[r2SCAN] tetragonal (P42/nmc) ZrO2 with La on 18.8% of the cation sites and compensating vacancies on 4.69% of the O sites, stress-free, one quasi-random Zr26La6O61 cell (remark: not checked against measurements; the tetragonal cell is distorted, and is tetragonal only on average; nearer to cubic than to tetragonal): min(apc, bpc, cpc) = 5.212 Å, bpc (apc ≤ bpc ≤ cpc) = 5.223 Å, largest pseudocubic lattice parameter = 5.249 Å
[r²SCAN+rVV10] t-phase Hf0.5Zr0.5O2 (space group P42/nmc) with 6.25 cation% Ce, clamped to the polar phase's (001) plane at -1% biaxial strain, in its own lowest orientation, one quasi-random Hf15Zr15Ce2O64 cell (remark: not checked against measurements): min(apc, bpc, cpc) = 5.016 Å, bpc (apc ≤ bpc ≤ cpc) = 5.108 Å, largest pseudocubic lattice parameter = 5.218 Å